First-principles data

Compound & Space group & Method & Result & measured \\
\hline
monoclinic Ga2S3 & Cc & PBEsol & static relative permittivity 10.4 & Ga2S3 (γ, F-43m): static permittivity = 7.5 (298 K, infrared reflectivity) \\
TiVSn$_2$O$_8$ & Immm, #71 & HSE03 & largest atomic spin magnetic moment 1.000 μ_B & - \\